Relaxed structures from a DFT study of Ba on Al's site in YAl3N4 (Cm)

They can include metastable forms and reference structures, such as a clean host or a free molecule. Learned potentials proposed many of the starting structures, and made any amorphous part.

A periodic cell (Al26BaN36Y9, atomic moments summing to 0.7 μB), relaxed in r2SCAN with forces of up to 0.23 eV/Å left:
72
Lattice="0 -9.8123 0 9.1326 0 5.0285 -8.6343 -4.9061 5.0669" pbc="T T T"
Y 0.039 -9.813 0.057
N 0.119 -8.143 1.335
N 0.175 -4.907 1.332
N 0.119 -1.672 1.339
Al 1.832 -8.171 2.044
Al 1.835 -1.644 2.044
Al 1.878 -4.908 2.072
Al -1.343 -8.167 2.463
Al -1.284 -4.91 2.47
Al -1.346 -1.645 2.461
N -1.229 -9.813 3.441
N 4.742 -4.915 3.399
N -1.182 -3.279 3.448
N 4.692 -8.205 3.466
N -1.179 -6.535 3.451
N 4.691 -1.624 3.46
N -4.736 -13.071 3.918
N 1.307 -8.218 3.86
N -4.726 -6.557 3.926
N 1.293 -4.906 3.941
N 1.306 -1.586 3.862
N -4.591 -9.815 4.02
Al 0.41 -9.807 4.404
Al 0.452 -6.61 4.414
Al 0.459 -3.203 4.387
Al -5.523 -11.423 4.506
N 7.032 -9.825 4.481
Al -5.52 -8.204 4.507
Al -5.533 -4.911 4.489
Al 6.331 -4.914 4.452
Al 6.24 -8.151 4.62
Al 6.242 -1.682 4.615
Y -2.813 -13.041 4.934
Y -2.799 -6.605 4.945
Y 3.159 -11.438 5.048
Y 3.227 -4.911 4.998
Y -2.667 -9.81 5.112
Y 3.152 -8.183 5.054
N -3.06 -4.912 6.121
N 0.438 -12.684 6.332
N 3.431 -6.528 6.335
N 3.434 -3.284 6.325
N -2.515 -11.513 6.41
N 3.382 -9.813 6.405
N -2.516 -8.132 6.415
N 0.413 -6.909 6.354
N -5.79 -11.458 6.527
N 0.138 -9.817 6.484
N -5.792 -8.172 6.528
N -5.958 -4.909 6.478
N 6.072 -4.909 6.516
N 6.01 -8.139 6.611
N 6.008 -1.68 6.61
Al -0.805 -11.39 7.113
Al -0.798 -8.222 7.109
Al 5.072 -6.523 7.126
Al 5.073 -3.293 7.12
Al 5.072 -9.815 7.177
Ba -0.817 -4.853 7.209
Al -4.006 -11.487 7.525
Al 1.896 -9.807 7.5
Al -4.008 -8.155 7.524
Al 2.006 -6.61 7.488
Al -4.226 -4.913 7.485
Al 2.035 -3.207 7.502
N 1.964 -4.908 8.417
N 2.028 -11.412 8.506
N 2.03 -8.211 8.512
N -1.432 -11.479 9.01
N -1.435 -8.163 9.009
Y 0.501 -11.441 10.078
Y 0.499 -8.187 10.076

A periodic cell (Al53BaN72Y18, charge -1), relaxed in r2SCAN with forces of up to 0.12 eV/Å left:
144
Lattice="-6.4205 -3.2708 -10.0826 -5.9223 -11.4476 0.0128 -11.8446 6.5415 0.0256" pbc="T T T"
Y -12.324 -11.48 -10.069
Y -12.282 -4.902 -10.041
Y -12.261 -1.66 -10.047
Y -18.222 0.04 -10.043
Y -18.208 3.28 -9.969
N -12.212 -9.813 -8.765
N -18.111 -8.177 -8.754
N -9.62 -1.512 -8.769
N -12.245 -6.586 -8.742
N -9.615 -5.025 -8.746
N -21.339 -4.854 -8.69
N -18.106 -4.887 -8.722
N -12.117 -3.278 -8.67
N -18.132 -1.614 -8.722
N -15.438 -0.05 -8.705
N -12.231 0.016 -8.744
N -12.204 -13.078 -8.611
N -15.468 -9.805 -8.607
N -21.382 -8.179 -8.6
N -9.517 -8.185 -8.614
N -15.477 -6.538 -8.607
N -15.445 -3.263 -8.601
N -18.136 1.648 -8.598
Al -10.499 -9.783 -8.022
Al -16.415 -8.176 -7.997
Al -10.538 -6.582 -8.024
Al -22.259 -6.413 -7.976
Al -16.406 -4.902 -7.979
Al -16.418 -1.663 -7.986
Al -10.533 0.041 -8.013
Al -16.349 1.516 -7.987
Al -10.323 -3.267 -7.925
Al -7.946 -4.97 -7.757
Al -7.945 -1.562 -7.77
Al -13.691 -9.792 -7.641
Al -19.593 -8.182 -7.639
Al -13.727 -6.543 -7.645
Al -19.605 -4.906 -7.634
Al -13.638 -3.26 -7.607
Al -19.612 -1.652 -7.604
Al -13.71 0.003 -7.65
N -8.36 -3.261 -7.04
N -13.568 -11.442 -6.66
N -19.428 -6.554 -6.676
N -7.65 -6.536 -6.659
N -13.504 1.639 -6.682
N -13.59 -8.158 -6.648
N -13.6 -4.918 -6.65
N -19.516 -3.3 -6.616
N -13.603 -1.604 -6.628
N -10.708 -12.602 -6.201
N -11.096 -9.667 -6.169
N -16.645 1.163 -6.188
N -16.954 -8.192 -6.13
N -11.065 -6.489 -6.143
N -16.979 -4.94 -6.117
N -11.195 -3.253 -6.085
N -17.032 -1.774 -6.139
N -11.031 -0.015 -6.127
Al -11.906 -11.313 -5.674
Ba -6.093 -3.261 -5.666
Al -11.97 -8.102 -5.631
Al -17.838 -6.567 -5.633
Al -11.996 -4.9 -5.617
Al -17.899 -3.342 -5.59
Al -11.992 -1.607 -5.6
Al -17.839 -0.125 -5.645
Al -11.909 1.627 -5.645
Y -9.197 -9.852 -5.057
Y -15.047 -8.174 -5.014
Y -20.819 -6.505 -4.968
Y -9.133 -6.543 -5.043
Y -15.069 -4.885 -5.022
Y -9.304 -3.267 -5.038
Y -15.131 -1.599 -5.043
Y -9.095 -0.015 -5.021
Y -14.91 1.6 -4.989
N -8.976 -8.195 -3.722
N -14.918 -6.524 -3.681
N -8.973 -4.899 -3.702
N -14.899 -3.239 -3.69
N -8.94 -1.659 -3.676
N -8.972 1.631 -3.688
N -8.931 -11.415 -3.636
N -12.251 -8.155 -3.59
N -18.174 -6.555 -3.57
N -6.305 -6.543 -3.569
N -12.239 -4.902 -3.563
N -12.204 -1.628 -3.552
N -14.871 -0.032 -3.631
N -6.305 0.001 -3.587
N -12.247 1.634 -3.596
N -14.97 3.267 -3.647
N -18.133 -3.28 -3.546
Al -7.27 -8.177 -2.968
Al -13.195 -3.257 -2.951
N -6.342 -3.289 -3.041
Al -13.209 -6.528 -2.948
Al -19.084 -4.887 -2.88
Al -13.171 -0.019 -2.92
Al -7.257 1.629 -2.949
Al -13.224 3.261 -2.926
Al -7.322 -4.903 -2.848
Al -7.287 -1.653 -2.817
Al -10.471 -8.179 -2.615
Al -16.399 -6.543 -2.572
Al -10.452 -4.912 -2.571
Al -16.376 -3.265 -2.566
Al -10.437 -1.625 -2.568
Al -16.371 0.006 -2.55
Al -4.535 -0.004 -2.603
Al -10.469 1.638 -2.596
Al -4.535 -3.276 -2.469
N -10.342 -9.802 -1.639
N -10.353 -6.562 -1.613
N -16.284 -4.908 -1.575
N -10.335 -3.266 -1.595
N -16.258 -1.641 -1.574
N -4.373 -1.587 -1.578
N -10.317 0.017 -1.603
N -10.34 3.264 -1.609
N -4.349 -4.949 -1.542
N -7.821 -8.167 -1.102
N -13.78 -6.54 -1.09
N -13.764 -3.276 -1.085
N -13.712 -0.007 -1.063
N -7.788 1.633 -1.082
N -13.721 3.262 -1.061
N -7.929 -4.945 -1.02
N -7.86 -1.598 -0.981
N -1.858 0.017 -1.042
Al -8.732 -9.788 -0.618
Al -14.654 -4.906 -0.569
Al -14.632 -1.62 -0.578
Al -2.785 -1.634 -0.592
Al -8.707 3.246 -0.6
Al -8.756 -6.571 -0.549
Al -8.737 -3.262 -0.531
Al -8.713 0.028 -0.535
Al -14.61 1.619 -0.521
Y -5.949 -4.91 -0.052
Y -11.857 -6.542 -0.011
Y -11.841 -3.251 0.01
Y -11.802 0.015 0.014

A periodic cell (Al26BaN36Y9, net moment 1 μB), relaxed in HSE06:
72
Lattice="0 -9.8123 0 9.1326 0 5.0285 -8.6343 -4.9061 5.0669" pbc="T T T"
Y 0.062 -9.81 0.086
N 0.148 -4.897 1.258
N 0.146 -8.166 1.439
N 0.151 -1.651 1.432
Al 1.862 -4.904 2.008
Al 1.945 -8.069 2.072
Al 1.95 -1.741 2.067
Al -1.52 -8.107 2.293
Al -1.516 -1.701 2.287
Al -1.302 -4.898 2.432
N -1.925 -9.811 3.004
N 4.739 -8.186 3.363
N -1.222 -6.569 3.398
N 4.719 -4.902 3.43
N -1.22 -3.231 3.402
N 4.742 -1.623 3.366
N 1.21 -4.903 3.842
N 1.661 -7.792 3.893
N 1.677 -2.03 3.891
N -4.702 -9.81 3.97
N 7.187 -6.562 4.004
N -4.579 -6.519 3.962
N -4.578 -3.28 3.964
N 7.197 -3.242 4.005
Ba 0.304 -9.821 4.397
Al 6.329 -8.182 4.405
Al 0.444 -6.495 4.389
Al 0.443 -3.313 4.391
Al 6.333 -1.625 4.406
Al -5.498 -11.471 4.469
Al -5.486 -8.148 4.461
Al -5.497 -4.901 4.476
Al 6.321 -4.9 4.494
Y 3.11 -4.876 4.93
Y -2.831 -9.809 5.033
Y 3.413 -8.13 5.107
Y -2.651 -6.544 5.06
Y -2.652 -3.262 5.062
Y 3.413 -1.624 5.111
N 5.887 -1.72 6.349
N -5.761 -11.41 6.441
N -2.523 -11.418 6.385
N -5.76 -8.209 6.434
N -2.522 -8.2 6.384
N 5.883 -8.079 6.352
N 3.345 -6.439 6.366
N -2.534 -4.904 6.394
N 3.34 -3.318 6.372
N 3.351 -9.799 6.511
N 0.105 -6.544 6.505
N -5.82 -4.904 6.502
N 6.056 -4.895 6.511
N 0.104 -3.26 6.504
N 0.094 -9.81 7.021
Al 5.035 -6.456 7.109
Al -0.832 -4.902 7.149
Al 5.032 -3.333 7.11
Al -0.872 -11.429 7.243
Al 5.318 -9.812 7.236
Al -0.869 -8.189 7.239
Al -4.018 -11.438 7.495
Al -4.017 -8.181 7.493
Al 1.872 -6.5 7.468
Al -4.052 -4.904 7.456
Al 1.868 -3.295 7.479
Al 1.856 -9.827 7.656
N 2.04 -11.512 8.508
N 2.067 -8.118 8.471
N 1.993 -4.903 8.514
N -1.364 -4.902 9.04
Y 0.512 -11.481 10.076
Y 0.534 -8.14 10.055

A periodic cell (Al26BaN36Y9, charge -1), relaxed in HSE06 with forces of up to 0.14 eV/Å left:
72
Lattice="0 -9.8123 0 9.1326 0 5.0285 -8.6343 -4.9061 5.0669" pbc="T T T"
Y 0.063 -9.814 0.091
N 0.151 -4.907 1.281
N 0.137 -8.163 1.438
N 0.138 -1.65 1.441
Al 1.865 -4.906 2.019
Al 1.934 -8.07 2.084
Al 1.936 -1.743 2.085
Al -1.533 -8.122 2.294
Al -1.534 -1.696 2.293
Al -1.303 -4.909 2.445
N -1.942 -9.815 3.009
N 4.757 -1.623 3.348
N 4.754 -8.189 3.351
N -1.23 -6.579 3.408
N 4.706 -4.905 3.446
N -1.228 -3.24 3.406
N 1.641 -7.804 3.896
N 1.203 -4.907 3.858
N 1.65 -2.016 3.897
N -4.757 -9.809 3.962
N 7.177 -6.556 3.998
N -4.574 -6.524 3.98
N -4.572 -3.283 3.981
N 7.177 -3.251 3.998
Ba 0.299 -9.82 4.446
Al 6.328 -8.18 4.406
Al 0.441 -6.506 4.395
Al 0.443 -3.309 4.394
Al 6.329 -1.627 4.404
Al -5.516 -11.481 4.479
Al -5.518 -8.139 4.48
Al -5.5 -4.904 4.487
Al 6.308 -4.903 4.499
Y -2.875 -9.812 5.007
Y 3.099 -4.907 4.96
Y -2.644 -13.066 5.075
Y 3.413 -8.146 5.116
Y -2.646 -6.55 5.076
Y 3.42 -1.669 5.118
N 5.889 -8.069 6.345
N 5.889 -1.744 6.341
N -2.514 -11.395 6.381
N 3.354 -9.814 6.435
N -2.514 -8.225 6.378
N 3.339 -6.452 6.401
N -2.527 -4.902 6.392
N 3.339 -3.364 6.403
N -5.756 -11.412 6.455
N -5.754 -8.213 6.456
N 0.103 -6.547 6.514
N -5.824 -4.906 6.507
N 6.059 -4.906 6.52
N 0.102 -3.259 6.513
N 0.126 -9.808 7.051
Al 5.033 -6.467 7.12
Al 5.034 -3.344 7.121
Al -0.86 -11.412 7.246
Al 5.198 -9.812 7.182
Al -0.86 -8.205 7.244
Al -0.828 -4.903 7.152
Al -4.011 -11.44 7.499
Al -4.01 -8.185 7.498
Al 1.872 -6.52 7.501
Al -4.048 -4.906 7.464
Al 1.871 -3.293 7.501
Al 1.945 -9.812 7.635
N 2.03 -11.526 8.534
N 2.03 -8.098 8.534
N 1.992 -4.906 8.529
N -1.361 -4.903 9.041
Y 0.5 -11.477 10.077
Y 0.501 -8.148 10.076

A periodic cell (Al26BaN36Y9, net moment 1 μB), relaxed in HSE06:
72
Lattice="0 -9.8123 0 9.1326 0 5.0285 -8.6343 -4.9061 5.0669" pbc="T T T"
Y 0.007 -6.584 0.02
Y 0.006 -3.226 0.021
Y 0.065 -9.811 0.08
N 0.161 -4.906 1.29
N 0.134 -8.187 1.455
N 0.134 -1.623 1.454
Al 1.878 -4.904 2.023
Al 1.935 -8.094 2.089
Al 1.934 -1.714 2.089
Al -1.535 -8.131 2.306
Al -1.535 -1.684 2.305
Al -1.311 -4.908 2.434
N -1.971 -9.814 3.055
N 4.773 -8.184 3.337
N 4.774 -1.627 3.335
N -1.229 -6.571 3.394
N 4.718 -4.906 3.43
N -1.228 -3.244 3.394
N -4.853 -9.811 3.911
N 1.616 -7.836 3.899
N 1.228 -4.904 3.86
N 1.614 -1.971 3.898
N -4.577 -6.527 3.966
N 7.205 -6.547 3.986
N -4.575 -3.28 3.966
N 7.204 -3.261 3.985
Al 6.337 -8.185 4.404
Al 0.444 -6.502 4.37
Al 0.445 -3.308 4.369
Al 6.336 -1.623 4.404
Al -5.535 -11.51 4.485
Ba 0.251 -9.81 4.517
Al -5.535 -8.112 4.486
Al -5.498 -4.904 4.477
Al 6.314 -4.904 4.489
Y -2.981 -9.808 5.011
Y 3.121 -4.91 4.963
Y 3.413 -8.141 5.086
Y -2.649 -6.55 5.055
Y -2.647 -3.26 5.055
Y 3.414 -1.679 5.085
N 5.904 -8.073 6.333
N 5.903 -1.739 6.333
N -2.5 -11.389 6.359
N 3.369 -9.816 6.385
N -2.5 -8.231 6.358
N 3.336 -6.466 6.394
N -2.518 -4.904 6.374
N 3.335 -3.353 6.393
N -5.754 -11.419 6.453
N -5.753 -8.203 6.454
N 0.104 -6.549 6.509
N -5.814 -4.905 6.497
N 6.056 -4.906 6.499
N 0.103 -3.259 6.507
N 0.149 -9.81 7.12
Al 5.033 -6.473 7.106
Al -0.83 -4.904 7.144
Al 5.033 -3.34 7.105
Al -0.884 -11.508 7.244
Al 5.203 -9.814 7.156
Al -0.885 -8.112 7.244
Al -4.035 -4.906 7.449
Al -4.001 -11.443 7.492
Al -4.001 -8.182 7.491
Al 1.87 -6.517 7.492
Al 1.869 -3.299 7.492
Al 2.132 -9.814 7.717
N 2.006 -11.533 8.537
N 2.005 -8.096 8.539
N 1.995 -4.908 8.517
N -1.356 -4.904 9.029

A periodic cell (Al26BaN36Y9, charge +1), relaxed in HSE06 with forces of up to 0.39 eV/Å left:
72
Lattice="0 -9.8123 0 9.1326 0 5.0285 -8.6343 -4.9061 5.0669" pbc="T T T"
Y 0.009 -0.05 0.013
N 0.09 -1.804 1.188
N 0.138 -4.977 1.27
N 0.164 -8.2 1.393
Al 1.773 -1.64 1.938
Al 1.971 -7.993 2.032
Al 1.864 -4.833 2.007
Al -1.434 -7.912 2.152
Al -1.384 -4.991 2.348
Al -1.35 -1.985 2.344
N 4.787 -8.175 3.3
N -1.156 -6.612 3.411
N 4.685 -4.925 3.445
N -1.361 -3.534 3.433
N 4.591 -1.635 3.48
N 0.792 -11.33 3.819
N -0.634 -10.799 3.753
N 1.857 -7.37 3.793
N -4.524 -9.81 3.929
N 1.295 -4.582 3.877
N -4.541 -6.501 4.034
N -4.587 -3.299 3.961
N 7.206 -0.043 3.984
N 7.175 -6.598 4.07
N 7.013 -3.228 4.087
Al 0.511 -6.213 4.252
Al 6.346 -8.226 4.361
Al -5.414 -11.45 4.467
Al -5.409 -8.149 4.533
Al 6.254 -4.95 4.522
Al -5.499 -4.894 4.491
Al 0.194 -3.229 4.478
Al 6.202 -1.614 4.551
Y -2.494 -9.909 4.833
Y 2.881 -1.707 4.897
Ba 0.454 -9.067 4.958
Y 3.494 -8.11 5.041
Y 3.157 -4.966 4.995
Y -2.721 -13.093 5.131
Y -2.607 -6.569 5.078
N 3.226 -9.891 6.265
N -2.557 -8.31 6.328
N 3.352 -3.254 6.285
N -5.75 -11.352 6.371
N -2.549 -11.335 6.374
N 3.377 -6.525 6.438
N -2.563 -4.963 6.428
N 0.06 -13.04 6.546
N 5.957 -8.215 6.494
N -5.787 -8.132 6.524
N 5.992 -4.956 6.5
N -5.865 -4.877 6.519
N 0.092 -6.562 6.575
N 6.018 -1.647 6.576
Al 4.966 -9.894 7.09
Al 5.024 -3.296 7.122
Al 5.02 -6.497 7.199
Al -0.858 -4.932 7.178
Al -0.918 -11.4 7.289
N 0.084 -9.764 7.388
Al -1.037 -8.179 7.381
Al -4.059 -11.39 7.452
Al -4.036 -8.207 7.514
Al 1.907 -6.552 7.533
Al -4.082 -4.943 7.495
Al 1.933 -3.282 7.484
Al 1.979 -9.825 7.676
N 2.155 -11.508 8.495
N 2.172 -8.145 8.546
N 2.009 -4.894 8.5
Y 0.465 -8.321 9.895
Y 0.593 -11.499 9.982

A periodic cell (Al26BaN36Y9, net moment 1 μB), relaxed in DD-RSH-CAM with forces of up to 0.14 eV/Å left:
72
Lattice="0 -9.8123 0 9.1326 0 5.0285 -8.6343 -4.9061 5.0669" pbc="T T T"
Y 0.064 -9.811 0.073
N 0.149 -4.9 1.261
N 0.144 -8.166 1.427
N 0.148 -1.645 1.426
Al 1.861 -4.903 2.009
Al 1.94 -8.068 2.067
Al 1.944 -1.739 2.067
Al -1.513 -8.109 2.29
Al -1.512 -1.698 2.286
Al -1.3 -4.901 2.43
N -1.919 -9.81 3.009
N 4.742 -8.185 3.367
N -1.219 -6.571 3.397
N 4.716 -4.901 3.431
N -1.217 -3.232 3.398
N 4.744 -1.621 3.368
N 1.216 -4.903 3.846
N 1.658 -7.794 3.885
N 1.673 -2.021 3.888
N -4.697 -9.807 3.972
N 7.184 -6.561 4.006
N -4.579 -6.521 3.958
N -4.577 -3.278 3.961
N 7.19 -3.241 4.007
Ba 0.311 -9.818 4.408
Al 6.329 -8.18 4.406
Al 0.447 -6.494 4.377
Al 0.449 -3.312 4.378
Al 6.332 -1.624 4.406
Al -5.496 -11.468 4.468
Al -5.49 -8.147 4.464
Al -5.494 -4.901 4.471
Al 6.315 -4.9 4.49
Y 3.111 -4.888 4.938
Y -2.835 -9.807 5.039
Y 3.403 -8.146 5.092
Y -2.652 -6.543 5.058
Y -2.65 -3.261 5.059
Y 3.41 -1.633 5.098
N -5.763 -11.41 6.441
N -2.524 -11.419 6.386
N -5.762 -8.207 6.438
N -2.523 -8.197 6.385
N 5.885 -8.083 6.356
N 3.345 -6.462 6.361
N -2.534 -4.903 6.389
N 3.344 -3.318 6.367
N 5.887 -1.717 6.353
N 3.34 -9.803 6.516
N 0.106 -6.544 6.514
N -5.816 -4.902 6.501
N 6.052 -4.898 6.511
N 0.105 -3.258 6.513
N 0.087 -9.807 7.037
Al 5.032 -6.462 7.107
Al -0.835 -4.901 7.147
Al 5.032 -3.334 7.109
Al -0.879 -11.428 7.248
Al 5.336 -9.81 7.246
Al -0.877 -8.187 7.246
Al -4.016 -11.439 7.495
Al -4.015 -8.178 7.494
Al 1.878 -6.506 7.473
Al -4.046 -4.903 7.456
Al 1.875 -3.293 7.478
Al 1.844 -9.816 7.671
N 2.049 -11.506 8.503
N 2.063 -8.115 8.486
N 2.003 -4.901 8.509
N -1.367 -4.901 9.039
Y 0.514 -11.48 10.07
Y 0.525 -8.14 10.061

A periodic cell (Al26BaN36Y9, charge -1), relaxed in DD-RSH-CAM with forces of up to 0.12 eV/Å left:
72
Lattice="0 -9.8123 0 9.1326 0 5.0285 -8.6343 -4.9061 5.0669" pbc="T T T"
Y 0.062 -9.814 0.085
N 0.149 -4.907 1.28
N 0.134 -8.163 1.43
N 0.136 -1.651 1.433
Al 1.861 -4.906 2.017
Al 1.929 -8.067 2.082
Al 1.931 -1.745 2.083
Al -1.53 -8.125 2.294
Al -1.531 -1.694 2.293
Al -1.302 -4.91 2.442
N -1.937 -9.816 3.013
N 4.758 -8.189 3.355
N -1.227 -6.578 3.406
N 4.707 -4.906 3.446
N -1.225 -3.241 3.405
N 4.76 -1.624 3.353
N 1.639 -7.802 3.892
N 1.205 -4.907 3.857
N 1.648 -2.017 3.892
N -4.755 -9.809 3.963
N 7.175 -6.556 3.999
N -4.574 -6.524 3.979
N -4.571 -3.282 3.98
N 7.175 -3.25 3.999
Al 6.327 -8.178 4.408
Al 0.443 -6.504 4.386
Al 0.446 -3.311 4.385
Al 6.329 -1.628 4.405
Al -5.517 -11.479 4.478
Ba 0.302 -9.82 4.45
Al -5.518 -8.14 4.479
Al -5.498 -4.904 4.487
Al 6.305 -4.903 4.497
Y -2.875 -9.812 5.009
Y 3.101 -4.907 4.962
Y -2.642 -13.067 5.074
Y 3.411 -8.145 5.114
Y -2.644 -6.551 5.075
Y 3.417 -1.67 5.117
N 5.891 -8.07 6.349
N 5.891 -1.742 6.346
N -2.516 -11.397 6.381
N 3.35 -9.813 6.434
N -2.517 -8.224 6.378
N 3.34 -6.454 6.4
N -2.527 -4.903 6.39
N 3.34 -3.362 6.402
N -5.759 -11.412 6.455
N -5.756 -8.212 6.456
N 0.104 -6.547 6.521
N -5.822 -4.905 6.511
N 6.055 -4.905 6.522
N 0.104 -3.259 6.519
N 0.122 -9.807 7.059
Al 5.031 -6.469 7.119
Al 5.031 -3.343 7.119
Al -0.866 -11.411 7.249
Al 5.197 -9.812 7.184
Al -0.866 -8.206 7.247
Al -0.832 -4.903 7.152
Al -4.009 -11.442 7.501
Al -4.008 -8.184 7.5
Al 1.878 -6.52 7.505
Al -4.041 -4.907 7.468
Al 1.878 -3.294 7.505
Al 1.943 -9.813 7.635
N 2.034 -11.525 8.535
N 2.034 -8.1 8.536
N 1.998 -4.906 8.531
N -1.364 -4.902 9.04
Y 0.5 -11.475 10.073
Y 0.5 -8.15 10.073

A periodic cell (Al26BaN36Y9, net moment 1 μB), relaxed in DD-RSH-CAM with forces of up to 0.10 eV/Å left:
72
Lattice="0 -9.8123 0 9.1326 0 5.0285 -8.6343 -4.9061 5.0669" pbc="T T T"
Y 0.007 -6.583 0.017
Y 0.006 -3.228 0.018
Y 0.063 -9.811 0.074
N 0.159 -4.906 1.289
N 0.132 -8.187 1.447
N 0.131 -1.624 1.447
Al 1.874 -4.904 2.021
Al 1.93 -8.09 2.086
Al 1.929 -1.717 2.086
Al -1.533 -8.133 2.306
Al -1.533 -1.682 2.305
Al -1.311 -4.908 2.43
N -1.966 -9.814 3.057
N 4.775 -8.184 3.343
N 4.776 -1.628 3.341
N -1.226 -6.57 3.393
N 4.718 -4.906 3.43
N -1.226 -3.245 3.392
N -4.846 -9.81 3.913
N 1.615 -7.83 3.893
N 1.23 -4.904 3.859
N 1.613 -1.975 3.893
N -4.577 -6.527 3.965
N 7.204 -6.548 3.985
N -4.574 -3.28 3.965
N 7.203 -3.26 3.985
Al 6.335 -8.183 4.407
Al 0.446 -6.499 4.36
Al 0.446 -3.31 4.359
Al 6.335 -1.625 4.406
Al -5.532 -11.509 4.485
Ba 0.251 -9.809 4.515
Al -5.532 -8.113 4.486
Al -5.497 -4.904 4.477
Al 6.313 -4.904 4.484
Y -2.975 -9.809 5.014
Y 3.122 -4.909 4.965
Y 3.41 -8.141 5.086
Y -2.648 -6.55 5.052
Y -2.646 -3.261 5.053
Y 3.411 -1.679 5.085
N 5.905 -8.074 6.338
N 5.904 -1.738 6.338
N -2.505 -11.395 6.359
N 3.367 -9.816 6.385
N -2.505 -8.226 6.358
N 3.336 -6.468 6.393
N -2.52 -4.905 6.373
N 3.335 -3.351 6.393
N -5.757 -11.419 6.453
N -5.757 -8.203 6.454
N 0.104 -6.549 6.518
N -5.811 -4.905 6.502
N 6.052 -4.906 6.498
N 0.103 -3.259 6.516
N 0.14 -9.81 7.122
Al 5.031 -6.474 7.104
Al -0.835 -4.904 7.145
Al 5.03 -3.339 7.104
Al -0.894 -11.514 7.246
Al 5.204 -9.813 7.156
Al -0.895 -8.106 7.246
Al -4.001 -11.445 7.493
Al -4 -8.18 7.493
Al 1.877 -6.519 7.498
Al -4.028 -4.906 7.455
Al 1.876 -3.297 7.497
Al 2.141 -9.813 7.722
N 2.013 -11.53 8.54
N 2.012 -8.099 8.542
N 2.001 -4.907 8.518
N -1.361 -4.904 9.03

A periodic cell (Al26BaN36Y9, charge +1), relaxed in DD-RSH-CAM with forces of up to 0.17 eV/Å left:
72
Lattice="0 -9.8123 0 9.1326 0 5.0285 -8.6343 -4.9061 5.0669" pbc="T T T"
Y 0.008 -0.041 0.008
N 0.091 -1.792 1.186
N 0.136 -4.967 1.263
N 0.159 -8.187 1.38
Al 1.77 -1.638 1.936
Al 1.966 -7.99 2.023
Al 1.862 -4.829 2.001
Al -1.436 -7.889 2.14
Al -1.384 -4.983 2.342
Al -1.34 -1.984 2.347
N 4.783 -8.177 3.306
N -1.158 -6.6 3.405
N 4.684 -4.926 3.447
N -1.358 -3.533 3.427
N 4.594 -1.637 3.481
N 0.797 -11.343 3.823
N -0.63 -10.816 3.763
N 1.849 -7.385 3.782
N -4.519 -9.812 3.932
N 1.295 -4.589 3.87
N -4.541 -6.502 4.035
N -4.585 -3.298 3.962
N 7.201 -0.043 3.988
N 7.167 -6.601 4.068
N 7.014 -3.232 4.089
Al 0.516 -6.22 4.219
Al 6.342 -8.227 4.356
Al -5.415 -11.451 4.467
Al -5.408 -8.149 4.53
Al 6.25 -4.95 4.522
Al -5.497 -4.894 4.49
Al 0.196 -3.237 4.468
Al 6.204 -1.619 4.549
Y -2.495 -9.916 4.841
Y 2.888 -1.698 4.904
Ba 0.466 -9.067 4.971
Y 3.481 -8.105 5.043
Y 3.154 -4.967 4.996
Y -2.716 -13.101 5.125
Y -2.605 -6.572 5.079
N 3.233 -9.885 6.27
N -2.552 -8.314 6.33
N 3.351 -3.253 6.285
N -5.75 -11.351 6.371
N -2.552 -11.345 6.374
N 3.374 -6.52 6.438
N -2.567 -4.966 6.427
N 0.057 -13.047 6.548
N 5.954 -8.209 6.499
N -5.788 -8.133 6.525
N 5.989 -4.954 6.5
N -5.867 -4.876 6.521
N 0.086 -6.565 6.607
N 6.02 -1.647 6.579
Al 4.97 -9.89 7.095
Al 5.022 -3.292 7.123
Al 5.015 -6.491 7.2
Al -0.867 -4.936 7.183
Al -0.925 -11.408 7.291
N 0.083 -9.776 7.398
Al -1.036 -8.189 7.388
Al -4.056 -11.392 7.454
Al -4.033 -8.21 7.512
Al 1.911 -6.552 7.539
Al -4.079 -4.942 7.498
Al 1.94 -3.282 7.49
Al 1.981 -9.825 7.676
N 2.159 -11.506 8.495
N 2.176 -8.149 8.548
N 2.016 -4.894 8.504
Y 0.468 -8.308 9.894
Y 0.588 -11.485 9.969

A periodic cell (Al26BaN36Y9, charge +1, net moment 2 μB), relaxed in HSE06:
72
Lattice="0 -9.8123 0 9.1326 0 5.0285 -8.6343 -4.9061 5.0669" pbc="T T T"
Y 0.006 -6.566 0.025
Y -0.008 -3.209 0.035
Y 0.051 -9.8 0.084
N 0.161 -4.887 1.299
N 0.137 -8.176 1.453
N 0.144 -1.603 1.495
Al 1.883 -4.896 2.02
Al 1.967 -1.701 1.995
Al 1.933 -8.077 2.083
Al -1.525 -8.119 2.317
Al -1.545 -1.677 2.324
Al -1.328 -4.906 2.427
N -1.949 -9.804 3.088
N 4.768 -8.178 3.342
N 4.753 -1.626 3.346
N -1.215 -6.554 3.4
N 4.726 -4.904 3.425
N -1.247 -3.246 3.408
N 1.602 -2.064 3.844
N -4.87 -9.804 3.896
N 1.604 -7.835 3.901
N 1.262 -4.886 3.87
N -4.582 -6.526 3.972
N 7.21 -6.546 3.982
N -4.598 -3.278 3.958
N 7.205 -3.255 3.98
Al 6.337 -8.181 4.405
Al 0.446 -6.494 4.386
Al 0.365 -3.379 4.427
Al 6.334 -1.621 4.4
Al -5.548 -11.507 4.478
Ba 0.291 -9.839 4.478
Al -5.543 -8.106 4.474
Al -5.507 -4.904 4.465
Al 6.322 -4.902 4.48
Y -3.001 -9.806 5.021
Y 3.159 -4.923 4.978
Y -2.683 -13.074 5.062
Y 3.413 -8.129 5.086
Y -2.644 -6.547 5.052
Y 3.434 -1.657 5.117
N 5.914 -8.074 6.343
N 5.896 -1.725 6.339
N -2.5 -11.389 6.354
N 3.371 -9.807 6.383
N -2.49 -8.229 6.355
N 3.338 -6.472 6.41
N -2.521 -4.905 6.377
N 3.327 -3.341 6.384
N -5.752 -11.41 6.451
N -5.741 -8.197 6.459
N 0.106 -6.544 6.502
N -5.813 -4.902 6.502
N 6.046 -4.902 6.495
N 0.099 -3.259 6.481
N 0.155 -9.811 7.083
Al 5.036 -6.478 7.115
Al -0.836 -4.91 7.145
Al 5.03 -3.338 7.11
Al -0.885 -11.501 7.237
Al 5.211 -9.797 7.162
Al -0.873 -8.114 7.236
Al -3.995 -11.44 7.492
Al -3.977 -8.182 7.497
Al 1.861 -6.513 7.495
Al -4.027 -4.9 7.457
Al 1.864 -3.299 7.494
Al 2.138 -9.808 7.726
N 1.993 -11.53 8.529
N 1.986 -8.092 8.547
N 1.98 -4.904 8.52
N -1.362 -4.904 9.027
